DFT results

Within HSE, Cd2Hg3SeTe4 (C2) is found to have a theoretical band gap of 0.43 eV.
Within HSE, ZnSc4 (I4/mmm, tetragonal) is found to have a theoretical band gap of 0.00 eV.